Computed values

Q: What does transition-state theory on r²SCAN+rVV10 give for a lone Cu adatom on stepped Ag(111) at the B step (triangular microfacet) (remark: this method missed its lab check on barriers; the prefactor is assumed, and may be tenfold off)?
A: The k_ex,down per path (T = 25 °C) is 2.1e+10 s⁻¹ and the k_ex,down per path (T = 100 °C) is 5.2e+10 s⁻¹.